Simulation summary

1. In₄AlGaP₆ (P1, No. 1): PBEsol mass density 4.357 g cm⁻³, nearest-neighbor distance averaged over all atoms 2.437 Å, cell length a 8.102 Å, unit-cell parameter b 8.114 Å, cell parameter along the c axis 10.71 Å, average nearest-neighbor distance around Ga (CN = 4) 2.389 Å